Computed values

- Si-decorated Σ7(321)/[-111] STGB in bcc-W, with 1.06 solute atoms per square nanometre: RPBE (remark: the same calculation in r2SCAN missed its lab check) segregation energy from its most stable site in bulk W (negative if bound) (most stable site) -1.19 eV